With r²SCAN, we obtain for Ta4ReWMn2 in Pmm2 an electronic DOS in a window of about ±0.4 eV centered on the Fermi energy of 0.446 states/eV per atom.
With rMS-RPBEl, we obtain for Sc2Mn2CoAl in C2/m an electronic DOS in a window of about ±0.4 eV centered on the Fermi energy of 0.816 states/eV per atom, a spin polarization near the Fermi level of -5.88 % and a highest spin moment of any atom of 1.099 μB.
Calculations on ZrNbMo2Ge2 in Pmn21 with HSE yield an electronic DOS in a window of about ±0.4 eV centered on the Fermi energy of 0.470 states/eV per atom.
Calculations on Zr2Ti2IrCu in P4/mmm (1 + 1 superlattice) with TM yield an electronic DOS in a window of about ±0.4 eV centered on the Fermi energy of 0.688 states/eV per atom.
With r²SCAN+rVV10, we obtain for HfZrNi2Cu2Al2 in P3m1 (1 + 1 superlattice) an electronic DOS in a window of about ±0.4 eV centered on the Fermi energy of 0.453 states/eV per atom.
Calculations on Os$_8$AlGa in P4/m, no. 83 (SL with (m, n) = (1, 1)) with r²SCAN yield an electronic DOS in a window of about ±0.4 eV centered on the Fermi energy of 0.917 states/eV per atom.
Calculations on La$_2$AgPb in Fm$\bar{3}$m, no. 225 with AM05 (remark: doubtful: the average over energy may be far from the value at the Fermi level itself, and can even change the other way) yield an electronic DOS in a window of about ±0.4 eV centered on the Fermi energy of 0.854 states/eV per atom.
Calculations on TaNbPt$_2$Se$_6$Te$_2$ in P3m1, no. 156 (SL with (m, n) = (1, 1)) with LAK yield an electronic DOS in a window of about ±0.4 eV centered on the Fermi energy of 0.326 states/eV per atom.